Q: What does HSE06 hybrid DFT give for Rh at the Ti position (Rh_Ti) in α-PbO2-type O2Ti (1/8 substitution)?
A: The substitution energy E_sub is 7.81 eV.

Task: estimate the HSE06 hybrid DFT result for a neutral Al vacancy (V_Al) in Al2LaZn2 [I4/mmm, no. 139] (25 atoms/cell).
Answer: DOS within ~0.4 eV of EF 0.302 states/eV per atom

Q: What does DFT (PBEsol) give for a (001)-oriented slab of AlGe2La (~7 Å thick, indexed on the ordered crystal's axes)?
A: The DOS within ~0.2 eV of EF is 0.354 states/eV per atom.

Task: estimate the r2SCAN meta-GGA result for Ca at the Sr position (Ca_Sr) in antiperovskite OSnSr3 (1/24 substitution).
Answer: lattice parameter along the a axis 5.135 angstrom, avg. dopant–NN distance (2 neighbors) 2.458 angstrom and change in average atomic volume -0.743 %

Q: What does DFT (PBEsol) give for Ba substituting for Ca in CaHfPd6 [P4/mmm] (1 in 4)?
A: The DOS within ~0.4 eV of EF is 0.560 states/eV per atom.

Task: estimate the r2SCAN meta-GGA result for As at the N position (As_N) (site 2 of 3) in C3N6Y2 [C2/m, no. 12] (8.33% As doping).
Answer: calculated width of the largest electronic gap close to EF 2.375 eV and calculated E_LUMO − E_HOMO 2.375 eV

Q: What does r²SCAN+D3(BJ)-ATM give for a two-dimensional structure of ordered ReS0.5Te1.5 [P-1, no. 2] (2 layers thick)?
A: The conduction-band effective mass is 1.51 m₀.

Task: estimate the HISS result for Ag6Au2Sb [Immm, no. 71].
Answer: DOS within ~0.2 eV of EF 0.204 states/eV per atom